Computed values

- Li2MgPb (P6_3/mmc, No. 194): PET-OMat-S (machine-learned potential) lowest Γ-point phonon frequency excluding acoustic modes (imaginary reported as negative) -66.75 1/cm
- Cl6KNb (F-43m, No. 216), +1.6% equibiaxial strain in (001): SevenNet-l3i5+D3(BJ) (machine-learned potential) lowest Γ-point phonon frequency excluding acoustic modes (imaginary reported as negative) -28.97 1/cm
- L12 ScPt3 (Pm-3m): DFT-PBE lowest Γ-point phonon frequency excluding acoustic modes (imaginary reported as negative) 116.3 1/cm
- GaCu2 (I4/mmm): DFT-PBEsol lowest Γ-point phonon frequency excluding acoustic modes (imaginary reported as negative) 167.8 1/cm